[mBEEF] rhombohedral Zr₂Ni₃Ir (R3̄m): theoretical energy gap = 0.00 eV
[HSE06+D3] monoclinic ZrSnSe₄ (P2/c), two-dimensional structure, 1-layer: theoretical energy gap = 1.21 eV
[r2SCAN] InPO4 (I-4), (100) surface, 5.2 Å film: theoretical energy gap = 3.67 eV; vs lab value: bulk InPO4 (orthorhombic, Cmcm): band gap = 4.5 eV
[HSE06] monoclinic cobalt phosphoselenide(1 0 0) surface (P2₁/c), 5.5-Å-thick slab: theoretical energy gap = 0.76 eV